{"formula": "AsSe2", "sg": "P-3m1", "xc": "r2SCAN+rVV10", "bulk modulus B [GPa]": 37}
{"formula": "RhCuB", "sg": "Fdd2", "case": "(110) surface", "xc": "r2SCAN meta-GGA", "vacuum work function [eV]": 4.5}